crystal; symmetry; method; average DOS within approximately ±0.2 eV of the Fermi level [states/eV per atom]
Au3In4Sn2; P-3m1; PBE; 0.357